With ωB97M-V//ωB97X-D3(BJ), we obtain for gaseous Y(NH2)2 (name: diamidoyttrium) an Y 5s character of the orbital vacated on vertical ionization of 69 %, an Y 4d character of the orbital vacated on vertical ionization of 14 %, a proportion of the orbital vacated on vertical ionisation lying outside the occupied shells of the free atoms of 14 % and a root-mean-square radius of the orbital emptied on vertical ionisation of 2.1 Å.
Calculations on gaseous YCp2 (name: bis(cyclopentadienyl)yttrium) with ωB97M-V//ωB97X-D3(BJ) yield an Y 5s character of the orbital vacated on vertical ionization of 50 %, an Y 4d character of the orbital vacated on vertical ionization of 33 %, a C 2p character of the orbital vacated on vertical ionization of 5 %, a proportion of the orbital vacated on vertical ionisation lying outside the occupied shells of the free atoms of 12 % and a root-mean-square radius of the orbital emptied on vertical ionisation of 2.1 Å.
Calculations on gaseous YI (name: yttrium monoiodide) with ωB97M-V//ωB97X-D3(BJ) yield an Y 5s character of the orbital vacated on vertical ionization of 79 %, an Y 4d character of the orbital vacated on vertical ionization of 12 %, a proportion of the orbital vacated on vertical ionisation lying outside the occupied shells of the free atoms of 7 % and a root-mean-square radius of the orbital emptied on vertical ionisation of 2.1 Å.